1. Ag2ZnSiSSe3 in Cm, no. 8: GGA-PBEsol volume per atom 23 Å³ per atom
2. KAlS2 in I-4m2, no. 119: r²SCAN volume per atom 23 Å³ per atom
3. SrZnTeO5 in C2/c: r2SCAN+D3(BJ)-ATM volume per atom 13 Å³ per atom
4. Cs2ZnF5 in P4/mmm, no. 123, ε_biax = -2% in the (001) plane: HSE volume per atom 21 Å³ per atom